crystal, symmetry, system, method, remark, result
intermetallic V2MoAu, "P4/mmm, no. 123", "(110) surface, 11.0 Å thick film", HISS, -, calculated bandgap energy 0.00 eV
Cs3SbTe3, R3m, "Pb substituting for Sb, 1 in 4", DFT-PBEsol, -, substitution energy 0.51 eV
intermetallic Ti3TaIn2, "P4/mmm, no. 123", "(110) surface, 9.3 Å thick film", rVV10, -, work function φ 4.60 eV
intermetallic MgYZn4, "P6/mmm, no. 191", "aluminum incorporated on the magnesium sublattice (AlMg), substituted fraction x = 1/6", r2SCAN+D3(BJ), -, density of states within about 0.4 eV of the Fermi energy 0.420 states/eV per atom
intermetallic V2Pt9Au, "P4/mmm, no. 123", "neutral vacant platinum site (Va_Pt) (site 3 of 4), 24-atom supercell, elemental reference states", AM05, doubtful: it includes the strain energy of another functional's geometry, formation enthalpy 2.01 eV
K2CdSnS4 (potassium cadmium tin sulfide), "I-42m, no. 121", -, DFT-PBEsol, -, C13 8.65 GPa; C33 86.95 GPa; C44 9.26 GPa; ν_VRH 0.266; polycrystalline longitudinal elastic wave velocity v_l 3.486 km s⁻¹; polycrystalline transverse sound velocity 1.968 km s⁻¹
intermetallic V4Rh4Co, "I4/mmm, no. 139", -, DFT-r2SCAN, -, mean atomic volume 13.1 Å3/atom
Cs2SnBr4I2, I4/mmm, "(101) surface, 12.8 Å film", DFT (LDA), doubtful: it includes the strain energy of another functional's geometry, specific surface energy 0.09 J/m²
weberite-type Ag2Te2O7, -, "vanadium incorporated on the tellurium sublattice (site 2 of 2), substituted fraction x = 1/8", DFT-PBEsol, -, substitution energy -4.72 eV
TiNb3C2P2, "P3m1, no. 156", "sulfur incorporated on the phosphorus sublattice (SP) (next to 3 Nb and 3 Ti), substituted fraction x = 1/8", BEEF-vdW, -, density of states within about 0.4 eV of the Fermi energy 0.321 states/eV per atom
intermetallic ZrAuGa, "F-43m, no. 216", -, r2SCAN+D3(BJ)-ATM, -, mean atomic volume 20.3 Å3/atom
Ga5N2As2Sb, "R3m, no. 160", -, DFT-HSE06, doubtful: it includes the strain energy of another functional's geometry, heat of formation -0.02 eV atom⁻¹
ordered PbSn3Se2.5S1.5, "Cm, no. 8", -, r2SCAN+rVV10, -, mean atomic volume 26.4 Å3/atom
intermetallic Zr3Pd5, "P4/mmm, no. 123", -, DFT-r2SCAN, -, density of states within about 0.2 eV of the Fermi energy 0.502 states/eV per atom
Zr2MnIr2NiAl2, "P-4m2, no. 115", "neutral aluminum on the manganese site (AlMn), 32-atom supercell, elemental reference states", DFT-r2SCAN, "doubtful: a missing or small moment may come from starting with too little spin, or none", formation enthalpy -0.45 eV
intermetallic Ca3Mg2Ga4, "C2/m, no. 12", "(110) surface, 12.4 Å thick film", DFT (LDA), doubtful: it includes the strain energy of another functional's geometry, specific surface energy 1.05 J/m²